Computed values

The reaction NH2* + ethanedithiol → C2H5S2* + NH3 (ethanedithiol = 1,2-ethanedithiol) on amorphous Si3N4 with 4.3×10¹⁴ cm⁻² NH2 and 4.3×10¹⁴ cm⁻² NH (1.16 nm² cell, gas at 10 Pa) was studied in transition-state theory on HSE06-D3(BJ)//r²SCAN+rVV10 (remark: r2SCAN+rVV10 missed its lab check on sticking probabilities; its edge-sharing tetrahedra may be unusually reactive; one patch of a glass that a learned potential made; the saddle covers only part of the step; the slab has a lower form), where its decadic logarithm of the reverse reaction rate constant, k in s⁻¹, at 250 °C equals 1.9. Within r²SCAN+rVV10, Si(NCO)4 adsorbed on a full inhibitor layer of (dimethylamino)trimethylsilane (bound by SiMe3(NMe2) + H* → SiC3H9* + C2H7N; 2.8 per nm²), less one molecule per cell, on a-SiO2 (4.1 OH/nm²) (1.45 nm² cell) (remark: one patch of a glass that a learned potential made; the slab has a lower form) is found to have a d_min(O_molecule–H_surface) of 1.93 Å, a height of the precursor Si atom above the topmost heavy atom of the undisturbed layer of 0.3 Å and a Bader charge of the adsorbate of -0.03 e. The reaction InCp → In* + C5H5* (InCp = (cyclopentadienyl)indium) on a-HfO2 (6.7 OH/nm²) (1.19 nm² cell) was studied in r²SCAN+rVV10 (remark: not checked against measurements; one patch of a glass that a learned potential made), where its reaction energy from the separated reactants to the adsorbed products equals -0.36 eV. Bis(acetylacetonato)dicarbonylruthenium adsorbed on a full inhibitor layer of butanethiol (bound by BuSH → C4H9S* + ½ H2; 5.6 per nm²), less one molecule per cell, on clean TiN(100) surface (1.78 nm² cell) was studied in transition-state theory on optB88-vdW//r²SCAN+rVV10 (remark: not checked against measurements; its electronic state is in doubt; the reference layer relaxed to a lower form; with estimated vibrations), where its common logarithm of k_des in s⁻¹ for the molecularly adsorbed species leaving intact at 150 °C equals 10.5 and its common logarithm of k_des in s⁻¹ for the molecularly adsorbed species leaving intact at 250 °C equals 12.1. Within r²SCAN+rVV10, bis(ethylbenzene)molybdenum adsorbed on hydrogen-terminated 4H-SiC(0001) surface with one H bonded to each topmost Si (0.98 nm² cell) (remark: crowded by its periodic images; on the hexagonally stacked one of this polytype's two terraces) is found to have a change in surface dipole moment per simulation cell upon adsorption (positive when its positive end faces outward) of 0.19 e Å, a zero-point energy correction to the adsorption energy of 0.00 eV and a harmonic ΔS of adsorption at 250 °C and 1 bar of -187 J/(mol K). The reaction MoO2Cl2 → MoO2Cl* + Cl* at a full inhibitor layer of (dimethylamino)trimethylsilane (bound by SiMe3(NMe2) + H* → SiC3H9* + C2H7N; 2.8 per nm²), less one molecule per cell, on hydroxylated wz-ZnO(0001) slab with a bridging OH surface density of 5.6 nm⁻² (1.44 nm² cell, gas at 10 Pa) was studied in transition-state theory on HSE06-D3(BJ)//r²SCAN+rVV10 (remark: not checked against measurements; the polar slab has an unscreened field; the product can fall back, so it assumes a further step that takes 1 s; with estimated vibrations), where its log10 of the net turnover frequency in s⁻¹ at 250 °C, neglecting competing reactions equals 3.9, its log10 of the net turnover frequency in s⁻¹ at 400 °C, neglecting competing reactions equals 3.3 and its log10 of the net turnover frequency in s⁻¹ at 550 °C, neglecting competing reactions equals 2.9. Within optB88-vdW//r²SCAN+rVV10, the reaction HfCp2Me2 → C12H15Hf* + H* (by C-H scission; HfCp2Me2 = bis(cyclopentadienyl)dimethylhafnium) at a full inhibitor layer of aniline (bound by aniline → C6H6N* + ½ H2; 1.9 per nm²), less one molecule per cell, on bare Ru(0001) (1.57 nm² cell) (remark: not checked against measurements) is found to have a ΔE‡ relative to the separated reactants of -0.77 eV, an activation energy from the adsorbed state of 0.49 eV, a transition-state energy difference between the inhibited and uninhibited surfaces (inhibited − uninhibited, each at its best site) of 0.20 eV and a reaction energy from the separated reactants to the adsorbed products of -1.65 eV. Bis(2,4-dimethylpentadienyl)ruthenium adsorbed on clean Cu(111) surface (1.48 nm² cell) was studied in transition-state theory on rev-vdW-DF2//r²SCAN+rVV10 (remark: this method missed its lab check on desorption), where its activation energy for molecular desorption from the Arrhenius equation at 250 °C equals 0.78 eV, its common logarithm of k_des in s⁻¹ for the molecularly adsorbed species leaving intact at 150 °C equals 7.8, its common logarithm of k_des in s⁻¹ for the molecularly adsorbed species leaving intact at 250 °C equals 9.6, its common logarithm of k_des in s⁻¹ for the molecularly adsorbed species leaving intact at 350 °C equals 10.8 and its common logarithm of k_des in s⁻¹ for the molecularly adsorbed species leaving intact at 450 °C equals 11.7.